Simulation summary

Compound  Space group  Functional  Hill-averaged shear modulus G_H [GPa]  Polycrystalline Young's modulus (Hill) [GPa]  C11 [GPa]  C12 [GPa]  C13 [GPa]  C33 [GPa]
CsLiGeF6  P312  SevenNet-l3i5 (machine-learned potential)  12.31  31.90  44.77  18.61  15.45  45.67